Calculated properties

Q: What does r²SCAN with semicore states give for an O atom (bonded to 1 In and 2 Ga at 1.85 to 2.25 Å) in amorphous In-Ga oxide (In:Ga = 1:5) (defect-free, quenched sample 4) (remark: such values missed their lab check; a learned potential made the glass)?
A: The C_Q (e²qQ/h) of ¹⁷O is 3.63 MHz.

Q: What does LAK on r²SCAN geometries give for an O atom (bonded to 1 Ga and 3 Zn; 3.14 Å from the defect) at interstitial H (charge -1; as H on metal; nearest metals Zn at 1.6 Å, Zn at 1.8 Å, Zn at 2.6 Å, Ga at 2.9 Å and Ga at 3.4 Å) in amorphous In-Ga-Zn oxide (In:Ga:Zn = 1:3:6) (remark: such values missed their lab check; a learned potential made the glass; usually not the lowest form at this charge; includes a lasting rearrangement of the glass)?
A: The C_Q (e²qQ/h) of ¹⁷O is -2.79 MHz.

Q: What does r2SCAN give for an O atom (bonded to 4 In; 2.87 Å from the defect) at an O vacancy holding one H (charge +1; as H on metal; the missing O was bonded to 1 In and 2 Zn; nearest metals Zn at 1.8 Å, Zn at 1.9 Å, In at 2.0 Å, In at 3.2 Å and In at 3.7 Å) in amorphous In-Zn mixed oxide with a molar In-to-Zn ratio of 5:1 (remark: such values missed their lab check; a learned potential made the glass)?
A: The C_Q (e²qQ/h) of ¹⁷O is 2.21 MHz and the quadrupole asymmetry parameter η is 0.86.

Task: estimate the r²SCAN with semicore states result for an O atom (bonded to 2 In and 2 Zn at 1.99 to 2.43 Å) in amorphous In-Zn mixed oxide with a molar In-to-Zn ratio of 1:3 (sample 5, generated by quenching, no defect introduced) (remark: such values missed their lab check; a learned potential made the glass).
Answer: C_Q (e²qQ/h) of ¹⁷O -1.95 MHz

Task: estimate the HSE06 on r²SCAN geometries result for an O atom (bonded to 1 In and 3 Zn; to 2 In and 2 Zn without the defect; 3.63 Å from the defect) at interstitial H (charge -1; as H on metal; nearest metals Zn at 1.7 Å, In at 1.9 Å, Zn at 2.7 Å, Zn at 2.8 Å and Zn at 3.0 Å) in amorphous In-Zn mixed oxide with a molar In-to-Zn ratio of 1:5 (remark: such values missed their lab check; a learned potential made the glass; usually not the lowest form at this charge; includes a lasting rearrangement of the glass).
Answer: C_Q (e²qQ/h) of ¹⁷O 2.33 MHz

Q: What does r2SCAN give for an O atom (bonded to 3 Ga; 2.92 Å from the defect) at interstitial H (charge +1; as a hydroxyl; nearest metals Ga at 2.4 Å, Ga at 2.4 Å, Ga at 2.6 Å, Ga at 2.7 Å and Ga at 3.4 Å) in amorphous Ga2O3 (remark: such values missed their lab check; a learned potential made the glass)?
A: The C_Q (e²qQ/h) of ¹⁷O is 5.58 MHz and the quadrupole asymmetry parameter η is 0.52.

Q: What does r2SCAN give for an O atom (bonded to 2 In and 2 Ga; 3.44 Å from the defect) at an O vacancy (charge 0; the missing O was bonded to 2 In and 2 Ga; nearest metals In at 1.7 Å, Ga at 1.7 Å, In at 2.1 Å, Ga at 2.9 Å and Ga at 3.6 Å) in amorphous In-Ga mixed oxide with a molar In-to-Ga ratio of 2:1 (remark: such values missed their lab check; a learned potential made the glass; includes a lasting rearrangement of the glass)?
A: The C_Q (e²qQ/h) of ¹⁷O is -3.44 MHz and the quadrupole asymmetry parameter η is 0.37.

Task: estimate the r2SCAN result for an O atom (bonded to 4 Zn; 3.86 Å from the defect) at an O vacancy holding one H (charge +1; as H on metal; the missing O was bonded to 5 Zn; nearest metals Zn at 2.1 Å, Zn at 2.1 Å, Zn at 2.4 Å, Zn at 2.4 Å and Zn at 2.8 Å) in amorphous Ga-Zn mixed oxide with a molar Ga-to-Zn ratio of 1:5 (remark: such values missed their lab check; a learned potential made the glass).
Answer: C_Q (e²qQ/h) of ¹⁷O 2.46 MHz and quadrupole asymmetry parameter η 0.58

Task: estimate the HSE06 on r²SCAN geometries result for an O atom (neighbours Zn at 1.97 Å (which has 4 O), In at 2.08 Å (4 O), In at 2.16 Å (5 O), In at 2.55 Å (6 O); 3.02 Å from the defect) at interstitial H (charge -1; as H on metal; nearest metals Zn at 1.7 Å, In at 2.0 Å, Zn at 2.7 Å, In at 2.8 Å and Zn at 2.9 Å) in amorphous In-Zn mixed oxide with a molar In-to-Zn ratio of 1:2 (remark: such values missed their lab check; a learned potential made the glass; usually not the lowest form at this charge; includes a lasting rearrangement of the glass; the sign means little, as η is near 1).
Answer: C_Q (e²qQ/h) of ¹⁷O 1.48 MHz and quadrupole asymmetry parameter η 0.84

Task: estimate the LAK on r²SCAN geometries result for an O atom (bonded to 3 Ga at 1.87 to 1.92 Å) (the higher in coupling of 2 such) in amorphous Ga-Zn mixed oxide with a molar Ga-to-Zn ratio of 5:1 (sample 5, generated by quenching, no defect introduced) (remark: such values missed their lab check; a learned potential made the glass).
Answer: C_Q (e²qQ/h) of ¹⁷O 5.00 MHz

Task: estimate the LAK on r²SCAN geometries result for an O atom (bonded to 2 Ga and 1 Zn at 1.88 to 1.92 Å) in amorphous Ga-Zn mixed oxide with a molar Ga-to-Zn ratio of 1:1 (sample 6, generated by quenching, no defect introduced) (remark: such values missed their lab check; a learned potential made the glass).
Answer: C_Q (e²qQ/h) of ¹⁷O 3.41 MHz

Task: estimate the LAK on r²SCAN geometries result for an O atom (bonded to 1 In and 2 Ga at 1.82 to 2.17 Å) in amorphous In-Ga-Zn-O (In:Ga:Zn = 1:4:1) (sample 3, generated by quenching, no defect introduced) (remark: such values missed their lab check; a learned potential made the glass).
Answer: C_Q (e²qQ/h) of ¹⁷O 4.00 MHz

Q: What does LAK on r²SCAN geometries give for an O atom (bonded to 2 Ga and 1 Zn; 3.61 Å from the defect) at an O vacancy (charge 0; the missing O was bonded to 1 Ga and 3 Zn; nearest metals Ga at 1.4 Å, Zn at 2.0 Å, Zn at 2.4 Å, Zn at 2.5 Å and Ga at 3.4 Å) in amorphous Ga-Zn mixed oxide with a molar Ga-to-Zn ratio of 1:2 (remark: such values missed their lab check; a learned potential made the glass; includes a lasting rearrangement of the glass)?
A: The C_Q (e²qQ/h) of ¹⁷O is 5.57 MHz.

Task: estimate the HSE06 on r²SCAN geometries result for an O atom (bonded to 3 In; to 4 In without the defect; 3.32 Å from the defect) at interstitial H (charge -1; as a hydroxyl; nearest metals In at 2.5 Å, In at 2.5 Å, In at 2.8 Å, In at 3.0 Å and In at 3.3 Å) in amorphous In-Ga oxide (In:Ga = 3:1) (remark: such values missed their lab check; a learned potential made the glass; it may ionize in a larger cell; metals trap two of the electrons, and in HSE06 such forms are almost never as stable as charge +1; includes a lasting rearrangement of the glass; the sign means little, as η is near 1).
Answer: C_Q (e²qQ/h) of ¹⁷O 3.11 MHz

Q: What does r²SCAN with semicore states give for an O atom (bonded to 4 In at 2.11 to 2.23 Å) in non-crystalline In2O3 (sample 6, generated by quenching, no defect introduced) (remark: such values missed their lab check; a learned potential made the glass)?
A: The C_Q (e²qQ/h) of ¹⁷O is 2.25 MHz.

Task: estimate the LAK on r²SCAN geometries result for an O atom (bonded to 3 In; 3.20 Å from the defect) at interstitial H (charge +1; as a hydroxyl; nearest metals Ga at 2.4 Å, In at 2.6 Å, Ga at 2.6 Å, In at 2.9 Å and In at 2.9 Å) in amorphous In-Ga-Zn oxide (In:Ga:Zn = 3:1:1) (remark: such values missed their lab check; a learned potential made the glass).
Answer: C_Q (e²qQ/h) of ¹⁷O 4.32 MHz